compound & case & functional & remark & ¹⁷O quadrupole coupling C_Q (eQV_zz/h) [MHz] & η (EFG) \\
\hline
a-InGaZnO₄ model prepared by cooling at 3 K/ps & O atom (bonded to 1 In and 2 Ga; 2.89 Å from the defect) at an O vacancy holding one H (charge -1; as H on metal; the missing O was bonded to 1 In, 1 Ga and 2 Zn; nearest metals Ga at 1.2 Å, Ga at 1.7 Å, Ga at 2.8 Å, Zn at 3.0 Å and In at 3.3 Å) & r²SCAN & such values missed their lab check; a learned potential made the glass; it may ionize in a larger cell; metals trap two of the electrons, and in HSE06 such forms are almost never as stable as charge +1 & 5.66 & 0.23 \\